Calculations on TiV2Mo(1 1 0) surface (F-43m) (8.6 Å film) with DFT-PBEsol yield a calculated band gap of 0.00 eV.
Calculations on CdHg4Se2Te3(1 0 0) surface (I-4m2) (6.8 Å film) with DFT-r2SCAN yield a calculated band gap of 0.71 eV.
Calculations on Co2NiCu (I-4m2) with DFT-r2SCAN yield a calculated band gap of 0.00 eV.
With DFT-HSE06, we obtain for Sc5Bi4Te(1 1 0) surface (I4/m) (13.2 Å film) a calculated band gap of 0.00 eV.
Calculations on AgAlSiTe2Se2 (C2) with DFT-HSE06 yield a calculated band gap of 2.58 eV.
With DFT-HSE06, we obtain for MoAl4(1 0 0) surface (I4/m) (9.8 Å film) a calculated band gap of 0.00 eV.
Calculations on CoNiZn2 (Fm-3m) with DFT-PBEsol yield a calculated band gap of 0.00 eV.
With DFT-HSE06, we obtain for KSnF3(10-11) surface (R-3) (5.3 Å film) a calculated band gap of 4.93 eV.
Calculations on Sc2ZrN3(0 0 1) surface (Immm) (19.1 Å film) with HSE12s yield a calculated band gap of 0.00 eV.
With DFT-PBEsol, we obtain for a (11-20)-oriented film of CTa2 (about 8 Å thick, with Cr for the outermost Ta) a calculated band gap of 0.00 eV.
Calculations on the (100) surface of Sr2IrNiO6 (I4/m) (10.9 Å film) with DFT-PBEsol yield a calculated band gap of 0.00 eV.
Calculations on TaTe3 (P2_1/m) with HSE06+D3(BJ) yield a calculated band gap of 0.00 eV.